{"compound": "In₄IrBa", "space_group": "Pmma", "system": "Al(In) (next to 2 Ir), 1 out of 16", "method": "PET-MAD-S 1.6 (machine-learned potential)", "substitution energy [eV]": -0.46}
{"compound": "Co₃FeY₂", "space_group": "P6₃/mmc", "system": "(101̄0) surface plane, slab thickness = 4.4 Å", "method": "HSE06", "remark": "doubtful: the cells may be in different spin or electronic states, so their differences needn't come from the stated change", "work function [eV]": 2.77}